{"formula": "rhombohedral K3PbPu3Se8", "sg": "R-3m, no. 166", "xc": "r2SCAN+rVV10", "plasma frequency [eV]": 0.34, "rms Fermi velocity [×10⁵ m/s]": 0.44, "resistivity times mean free path [×10⁻¹⁶ Ω m²]": 241, "lowest plasma frequency [eV]": 0.03, "highest plasma frequency [eV]": 0.41, "resistivity times mean free path along best axis [×10⁻¹⁶ Ω m²]": 162}
{"formula": "CoInTeO6", "sg": "P312", "xc": "r2SCAN+U", "gap slope with pressure [meV/GPa]": 39.0, "computed gap slope with log volume [eV]": -7.04, "computed least direct gap slope with log volume [eV]": -7.61, "hydrostatic bulk modulus [GPa]": 180}
{"formula": "monoclinic LaScPd3", "sg": "P21/c, no. 14", "xc": "r²SCAN", "electrons per atom (filled shells, Pd 4d)": 9.3, "band centre from the Fermi level (filled shells, Pd 4d) [eV]": -3.22}
{"formula": "hexagonal Bi2Ge2Te5", "xc": "r2SCAN+rVV10", "permittivity at 633 nm (ε1)": 13, "permittivity at 633 nm (ε2)": 55}
{"formula": "Ca2LuWO6", "sg": "C2/m", "xc": "r2SCAN+U", "nearest neighbours (W–O) [Å]": 1.93, "nearest neighbours (Lu–O) [Å]": 2.16, "nearest neighbours (Ca–O) [Å]": 2.37}
{"formula": "hexagonal ScAu5", "sg": "P-62m, no. 189", "xc": "r²SCAN", "resistivity times mean free path along worst axis [×10⁻¹⁶ Ω m²]": 14.2}
{"formula": "orthorhombic Cr3MnB4", "sg": "Pmm2, no. 25", "xc": "r²SCAN", "mean Bader charge (Cr) [e]": 0.85, "mean Bader charge (Mn) [e]": 0.69, "mean Bader charge (B) [e]": -0.81}
{"formula": "tetragonal Pt5TlSi", "sg": "P4/mmm, no. 123", "xc": "r²SCAN", "absorption of a small sphere in water (400 to 700 nm) [μm²/μm³]": 13, "absorption of a small sphere in water (700 to 1350 nm) [μm²/μm³]": 4.2}
{"formula": "orthorhombic CaYPdZn", "sg": "Amm2, no. 38", "xc": "r²SCAN", "states at the Fermi level [per eV per atom]": 0.65}
{"formula": "tetragonal Ti5ZnIn4", "sg": "P4/mmm, no. 123", "xc": "r²SCAN", "net moment [μB/atom]": 0.13}
{"formula": "tetragonal Zn2OSe", "sg": "I-42d, no. 122", "xc": "r²SCAN", "bulk over shear modulus": 2.77, "longitudinal sound speed [km/s]": 5.05, "transverse sound speed [km/s]": 2.49, "mean sound speed [km/s]": 2.80, "Debye temperature [K]": 328, "minimum lattice thermal conductivity [W/(m K)]": 0.86}
{"formula": "orthorhombic La2PrNdO4Se3", "sg": "Amm2, no. 38", "xc": "r²SCAN", "energy of formation [eV/atom]": -3.07}
{"formula": "rhombohedral InV9S12", "sg": "R-3, no. 148", "xc": "r²SCAN", "nearest neighbours (V–S) [Å]": 2.37, "nearest neighbours (In–S) [Å]": 3.21}
{"formula": "tetragonal RaSe3", "sg": "P-421m, no. 113", "xc": "r2SCAN+rVV10", "computed band gap [eV]": 1.34}
{"formula": "monoclinic YAgS2", "sg": "P2/m, no. 10", "xc": "HSE06", "computed least direct gap [eV]": 2.99, "computed band gap with spin-orbit coupling [eV]": 2.98}
{"formula": "tetragonal La4YAs5", "sg": "I4/m, no. 87", "xc": "r2SCAN+rVV10", "volume [Å³/atom]": 28.5}
{"formula": "hexagonal ScMgZn", "sg": "P-62m, no. 189", "xc": "r²SCAN", "field gradient Vzz (Sc) [×10²¹ V/m²]": 1.66, "field gradient's asymmetry (Sc)": 0.39, "quadrupole coupling size (Sc) [MHz]": 8.83, "highest NQR line (Sc) [MHz]": 1.86, "field gradient Vzz (Mg) [×10²¹ V/m²]": 0.61, "field gradient's asymmetry (Mg)": 0.55}
{"formula": "monoclinic CaB2S4", "sg": "P21/c, no. 14", "xc": "r²SCAN", "hole mass (at 6° from c) [m_e]": 0.81, "hole mass (along b) [m_e]": 6.5, "hole mass (at 6° from the normal to the bc plane) [m_e]": 6.9}
{"formula": "orthorhombic Rb2AgBrCl3", "sg": "Amm2, no. 38", "xc": "HSE06", "computed least direct gap [eV]": 1.60}
{"formula": "Pd5PtZn4", "sg": "P4/mmm", "xc": "r²SCAN", "states at the Fermi level [per eV per atom]": 0.30}
{"formula": "trigonal RbNaTiF6", "sg": "P312, no. 149", "xc": "r²SCAN", "mean Bader charge (Rb) [e]": 0.94, "mean Bader charge (Na) [e]": 0.91, "mean Bader charge (Ti) [e]": 2.54, "mean Bader charge (F) [e]": -0.73}
{"formula": "monoclinic Sc3InSn2", "sg": "C2/c, no. 15", "xc": "r²SCAN", "electrons per atom (filled shells, Sn 5s)": 1.4, "band centre from the Fermi level (filled shells, Sn 5s) [eV]": -7.44, "electrons per atom (filled shells, Sn 5p)": 3.0, "band centre from the Fermi level (filled shells, Sn 5p) [eV]": -2.59}
{"formula": "rhombohedral Hf2Se3", "sg": "R-3, no. 148", "xc": "r²SCAN", "states at Fermi level with spin-orbit coupling [per eV per atom]": 0.35}
{"formula": "rhombohedral GdTc3O12", "sg": "R3c, no. 161", "xc": "r²SCAN", "volume [Å³/atom]": 21.6}
{"formula": "monoclinic Na3Sc(BO3)2", "sg": "P21/c, no. 14", "xc": "r²SCAN", "electron density of states mass [m_e]": 0.65, "effective density of conduction states at 300 K [per cm³]": 1.3e+19, "distance to the next conduction band [eV]": 0.30, "hole mass [m_e]": 2.5, "hole density of states mass [m_e]": 4.6, "effective density of valence states at 300 K [per cm³]": 2.5e+20}
{"formula": "trigonal PbMgNpO6", "sg": "P-31c, no. 163", "xc": "r²SCAN", "mean Bader charge (Pb) [e]": 2.21, "mean Bader charge (Mg) [e]": 1.76, "mean Bader charge (Np) [e]": 2.81, "mean Bader charge (O) [e]": -1.13}
{"formula": "Rb3Nd2SmO6", "sg": "C2/m", "xc": "r2SCAN shifted to the HSE06 gap", "refractive index at 589 nm (perpendicular to the ab plane)": 1.83, "refractive index at 589 nm (along a)": 1.92, "refractive index at 589 nm (along b)": 1.92}
{"formula": "monoclinic Mo4O4(PO4)5", "sg": "Cc, no. 9", "xc": "r2SCAN+U", "energy of formation [eV/atom]": -2.19}
{"formula": "monoclinic PbHfSi2O7", "sg": "C2, no. 5", "xc": "r²SCAN", "hole mass (at 22° from [101]) [m_e]": 1.3, "hole mass (along b) [m_e]": 2.0, "hole mass (along [10−1]) [m_e]": 15}
{"formula": "maricite sodium cobalt phosphate", "xc": "r2SCAN+U", "distance to the next valence band of its spin [eV]": 0.00}
{"formula": "monoclinic NiCrO(PO4)", "sg": "C2/c, no. 15", "xc": "r2SCAN+U", "elastic constant (C44) [GPa]": 103, "elastic constant (C55) [GPa]": 113, "elastic constant (C66) [GPa]": 104, "elastic constant (C15) [GPa]": -24.9, "elastic constant (C25) [GPa]": -4.1, "elastic constant (C35) [GPa]": 8.6}
{"formula": "orthorhombic RbAgThTe3", "sg": "Cmcm, no. 63", "xc": "r2SCAN+rVV10 shifted to the HSE06 gap", "refractive index at 589 nm (along a)": 3.23, "refractive index at 589 nm (along b)": 2.88, "refractive index at 589 nm (along c)": 3.20}